Simulation summary

tetragonal Fe<sub>9</sub>CoPt<sub>2</sub> in P4/mmm, Ru<sub>Fe</sub> (site 1 of 4), 1 of 18 replaced by DFT (r2SCAN) (remark: doubtful: it relaxed to a cell whose proportions differ from the given one's by over 8%) -> DOS near E<sub>F</sub> (about ±0.4 eV) 0.565 states/eV per atom, spin polarization ratio near the Fermi energy -50.34 %, M<sub>tot</sub> per cell 56.49 μB, highest spin magnetic moment among all atomic sites 3.120 μB